First-principles data

crystal & system & functional & remark & result \\
\hline
amorphous In-Zn-O with In:Zn = 1:1 & O atom (bonded to 1 In and 3 Zn; 3.68 Å from the defect) at interstitial H (charge +1; as a hydroxyl; nearest metals Zn at 2.2 Å, Zn at 2.3 Å, In at 2.4 Å, Zn at 2.8 Å and In at 2.9 Å) & LAK on r²SCAN geometries & such values missed their lab check; a learned potential made the glass & ¹⁷O quadrupole coupling constant (C_Q) 3.29 MHz \\
amorphous InGaZnO4 (cooled at 270 K/ps) & O atom (bonded to 1 In and 2 Ga; 3.86 Å from the defect) at interstitial H (charge -1; as a hydroxyl; nearest metals Ga at 2.5 Å, In at 2.7 Å, Zn at 3.0 Å, In at 3.4 Å and In at 3.5 Å) & r2SCAN & such values missed their lab check; a learned potential made the glass; it may ionize in a larger cell; metals trap two of the electrons, and in HSE06 such forms are almost never as stable as charge +1 & ¹⁷O quadrupole coupling constant (C_Q) 4.96 MHz; electric field gradient asymmetry parameter 0.53 \\